DFT (PBEsol) run on InGaAlN3 (P3m1), +1.5% biaxial strain in the (0001) plane finished: orientationally averaged effective hole mass (harmonic average) = 0.487 m_0, energy difference ΔE with respect to the unstrained lattice = 5.589 meV atom⁻¹, average in-plane normal stress (+ tensile, − compressive) = 4.801 GPa
DFT (PBEsol) run on Pb5SSe2Te2 (R3m, rhombohedral) (remark: doubtful) finished: orientationally averaged effective hole mass (harmonic average) = 0.111 m_0
DFT (PBEsol) run on LaCuS2 (P21/c), -1% uniaxial strain along [010] finished: orientationally averaged effective hole mass (harmonic average) = 0.454 m_0, energy difference ΔE with respect to the unstrained lattice = 0.749 meV atom⁻¹, applied uniaxial stress (σ > 0 for tension) = -1.158 GPa
DFT (PBE) run on Mg4CBr4 (I4/mmm, tetragonal), at 3 GPa (remark: doubtful) finished: orientationally averaged effective hole mass (harmonic average) = 0.415 m_0
DFT (PBEsol) run on Li2La2Ti3O10 (I4/mmm) finished: orientationally averaged effective hole mass (harmonic average) = 1.450 m_0
PBEsol+D3(BJ) run on Ga6Al2TeSe7 (P3m1) finished: orientationally averaged effective hole mass (harmonic average) = 0.265 m_0
GLLB-SC run on Tl3AsS3 (R3m, rhombohedral) finished: orientationally averaged effective hole mass (harmonic average) = 0.465 m_0
WC run on B1 lithium fluoride (remark: doubtful) finished: orientationally averaged effective hole mass (harmonic average) = 2.294 m_0
DFT (LDA) run on ZrTi2O6 (C2, monoclinic), -0.75% biaxial strain in the (100) plane (remark: doubtful) finished: orientationally averaged effective hole mass (harmonic average) = 2.037 m_0
DFT (PBE) run on Sn2GeSiO8 (Cmm2, orthorhombic), +2% biaxial strain in the (001) plane finished: orientationally averaged effective hole mass (harmonic average) = 1.640 m_0, energy difference ΔE with respect to the unstrained lattice = 6.877 meV atom⁻¹, average in-plane normal stress (+ tensile, − compressive) = 5.253 GPa
DFT (PBE) run on GaAl2N2P (P21, monoclinic), +2% uniaxial strain along [100] finished: orientationally averaged effective hole mass (harmonic average) = 0.475 m_0, energy difference ΔE with respect to the unstrained lattice = 3.583 meV atom⁻¹, applied uniaxial stress (σ > 0 for tension) = 4.291 GPa
DFT (PBE) run on SrPbTiSnO6 (R3m, rhombohedral), +0.75% uniaxial strain along [0001] (remark: doubtful) finished: orientationally averaged effective hole mass (harmonic average) = 1.356 m_0